Calculated properties

compound  symmetry  system  functional  unrelaxed formation energy [eV]
Nd2La2H  P4/mmm  neutral lanthanum-site vacancy (V_{La}), La-rich chemical potentials  r2SCAN+rVV10  1.80